First-principles data

1. triclinic C4N5S3 (P-1, no. 2), uniaxial strain ∥ [010]: -2%: r2SCAN+D4 density of states N(E) averaged over approximately E_F ± 0.4 eV 0.184 states/eV per atom, ΔE vs. the undeformed cell 0.460 meV/atom, uniaxial stress σ (positive in tension) -0.486 GPa
2. tetragonal Nb2MnAu9 (P4/mmm, no. 123): optPBE-vdW density of states N(E) averaged over approximately E_F ± 0.4 eV 1.312 states/eV per atom, spin polarization ratio near the Fermi energy -13.30 %, highest spin moment of any atom 4.153 μ_B
3. orthorhombic Fe3Co3PdNi5 (Pmm2, no. 25), under 12 GPa: PBEsol density of states N(E) averaged over approximately E_F ± 0.4 eV 0.839 states/eV per atom, spin polarization ratio near the Fermi energy -41.81 %, highest spin moment of any atom 2.741 μ_B
4. ReWS2Se2 (Pm): rev-vdW-DF2 density of states N(E) averaged over approximately E_F ± 0.4 eV 0.171 states/eV per atom
5. orthorhombic MnCo5Zn6 (Cmmm, no. 65): optPBE-vdW density of states N(E) averaged over approximately E_F ± 0.4 eV 0.986 states/eV per atom, spin polarization ratio near the Fermi energy -45.55 %, highest spin moment of any atom 3.125 μ_B
6. triclinic In12C2P3N (P1, no. 1), +2.4% (001) biaxial strain, out-of-plane dimension fixed: r2SCAN density of states N(E) averaged over approximately E_F ± 0.4 eV 0.255 states/eV per atom, ΔE vs. the undeformed cell 9.417 meV/atom, average in-plane normal stress (+ tensile, − compressive) 2.853 GPa
7. orthorhombic Nb5B6 (Cmmm, no. 65), uniaxial strain ∥ [010]: +0.5%: PBEsol density of states N(E) averaged over approximately E_F ± 0.4 eV 0.286 states/eV per atom, ΔE vs. the undeformed cell 0.388 meV/atom, uniaxial stress σ (positive in tension) 2.470 GPa
8. trigonal NbPt4S6Se4 (P3m1, no. 156), uniaxial ε_[11-20] = +2.4%, ε_⊥ = 0: HSE06 density of states N(E) averaged over approximately E_F ± 0.4 eV 0.131 states/eV per atom